Computed values

Q: What does r²SCAN give for Hf2TaB6 (space group P6/mmm)?
A: The volume is 9.6 Å³ per atom.

Q: What does rev-vdW-DF2 give for SrBr2 (space group R-3m)?
A: The theoretical band gap is 4.11 eV.

Q: What does PET-MAD-S 1.6 (machine-learned potential) give for RbKPb<sub>2</sub>Sb<sub>2</sub> (space group P3m1, trigonal)?
A: The energy of formation is -0.47 eV per atom.

Q: What does r²SCAN give for As<sub>2</sub>Te<sub>3</sub> (space group R-3c, rhombohedral) (on the lattice of Sb2Te3)?
A: The mean distance to the nearest neighbour is 2.731 Å and the mean distance from the As site to its 6 nearest neighbours is 3.020 Å.

Q: What does PET-MAD-S 1.6 (machine-learned potential) give for Ti<sub>3</sub>Te (space group Pm-3n, cubic)?
A: The bulk modulus is 119 GPa.

Task: estimate the rev-vdW-DF2 result for Ge<sub>2</sub>Cu<sub>3</sub>ZnO<sub>6</sub> (space group P4mm, tetragonal) (on the lattice of Ge2Sn3ZnO6).
Answer: density of states within about 0.4 eV of the Fermi level 0.279 states/eV per atom and spin polarisation near the Fermi level -6.83 %

Task: estimate the CHGNet 0.3.0 (machine-learned potential) result for TiSi<sub>3</sub>NbC<sub>5</sub> (space group P3m1, trigonal) (+0.5% uniaxial strain along [0001]).
Answer: volume 11.7 Å³ per atom

Q: What does LDA give for CrAsSe<sub>4</sub> (space group C2/m, monoclinic) (spins up-up-down)?
A: The net moment is 0.11 μB per atom.